DFT results

When ZrAl<sub>5</sub> [Cmmm] is calculated with DFT (r2SCAN), the volume is 16.9 Å³ per atom.

When MgNi<sub>11</sub> [C2/m] is calculated with DFT (r2SCAN), the volume is 10.9 Å³ per atom.